Crystal	Symmetry	Method	Lowest optical phonon at the zone centre (negative if imaginary) [cm⁻¹]
HfPtO4	I41md, No. 109	WC	56.49